| compound | symmetry | system | theory | remark | result |
|---|---|---|---|---|---|
| body-centered cubic gold | - | - | SCAN | - | mean Fermi velocity 14.64 10⁵ m/s; elastic constant C11 165.1 GPa; elastic constant C12 170.2 GPa; elastic constant C44 58.68 GPa |
| δ2-molybdenum mononitride | - | - | PBE | doubtful | mean Fermi velocity 3.774 10⁵ m/s |
| CoFe3 | R-3m, rhombohedral | under uniaxial strain of +1% in the [11-20] direction | PBE | - | mean Fermi velocity 2.505 10⁵ m/s; largest spin moment on one atom 1.747 μB; uniaxial stress, positive in tension 2.306 GPa |
| NbVCB | R3m, rhombohedral | - | PBE | - | mean Fermi velocity 3.613 10⁵ m/s |